We ran HSE06 on N on O's site next to interstitial F in α-quartz SiO2 [P3221] (charge +1, spin 1/2, about C1 symmetry, nucleus: O with 2 Si at 1.58 to 1.63 Å, 2.73 Å from the atom with the most spin) and found that its smallest-magnitude principal value of the ¹⁷O hyperfine tensor is 3.43 MHz, its intermediate-magnitude principal value of the ¹⁷O hyperfine tensor is 3.47 MHz, its oxygen-17 hyperfine interaction tensor eigenvalue farthest from zero is -9.26 MHz and its core-polarization contribution to the ¹⁷O isotropic hyperfine coupling constant is 3.28 MHz.

When Al on Hf's site next to F on O's site in monoclinic HfO2 [P21/c] (charge +1, spin 1/2, on the O site with 3 Hf at a mean 2.08 Å, about C1 symmetry, nucleus: O with 3 Hf at 2.05 to 2.15 Å, 2.67 Å from the atom with the most spin) is calculated with HSE06 (remark: a lower, rearranged state exists), the smallest-magnitude principal value of the ¹⁷O hyperfine tensor is 1.22 MHz, the intermediate-magnitude principal value of the ¹⁷O hyperfine tensor is 1.52 MHz, the oxygen-17 hyperfine interaction tensor eigenvalue farthest from zero is -32.2 MHz and the core-polarization contribution to the ¹⁷O isotropic hyperfine coupling constant is 9.36 MHz.

When V_O in theta-Al2O3 (charge -1, spin 1/2, on the O site with 3 Al at a mean 1.79 Å, about Cs symmetry, nucleus: O with 3 Al at 1.81 to 1.86 Å, 4.18 Å from the atom with the most spin, mean of 2 alike) is calculated with HSE06, the smallest-magnitude principal value of the ¹⁷O hyperfine tensor is -32.3 MHz, the intermediate-magnitude principal value of the ¹⁷O hyperfine tensor is -32.7 MHz, the oxygen-17 hyperfine interaction tensor eigenvalue farthest from zero is -43.0 MHz and the core-polarization contribution to the ¹⁷O isotropic hyperfine coupling constant is 1.91 MHz.

When Hg_Ga in InGaZnO4 [#10] (Ga and Zn ordered in rows, charge 0, spin 1/2, about Cs symmetry, nucleus: O with 2 Zn at 1.94 Å, 1 Ga at 2.02 Å and 1 Hg at 2.20 Å, 2.72 Å from the atom with the most spin) is calculated with HSE06, the smallest-magnitude principal value of the ¹⁷O hyperfine tensor is 3.47 MHz, the intermediate-magnitude principal value of the ¹⁷O hyperfine tensor is 3.49 MHz, the oxygen-17 hyperfine interaction tensor eigenvalue farthest from zero is -64.6 MHz and the core-polarization contribution to the ¹⁷O isotropic hyperfine coupling constant is 19.4 MHz.

When Cu_Ti in anatase TiO2 (charge +1, spin 2, about Cs symmetry, nucleus: O with 1 Cu at 1.97 Å and 2 Ti at 2.09 to 2.28 Å, 1.97 Å from the atom with the most spin) is calculated with HSE06 (remark: a lower, rearranged state exists), the smallest-magnitude principal value of the ¹⁷O hyperfine tensor is -2.17 MHz, the intermediate-magnitude principal value of the ¹⁷O hyperfine tensor is 13.4 MHz, the oxygen-17 hyperfine interaction tensor eigenvalue farthest from zero is -87.0 MHz and the core-polarization contribution to the ¹⁷O isotropic hyperfine coupling constant is 32.6 MHz.

We ran HSE06 on Al on Zr's site in monoclinic ZrO2 [P21/c] (charge 0, spin 1/2, about C1 symmetry, nucleus: O with 3 Zr at 2.03 to 2.18 Å, 2.98 Å from the atom with the most spin) (remark: a lower, rearranged state exists) and found that its smallest-magnitude principal value of the ¹⁷O hyperfine tensor is 0.17 MHz, its intermediate-magnitude principal value of the ¹⁷O hyperfine tensor is 0.43 MHz, its oxygen-17 hyperfine interaction tensor eigenvalue farthest from zero is -10.3 MHz and its core-polarization contribution to the ¹⁷O isotropic hyperfine coupling constant is 2.84 MHz.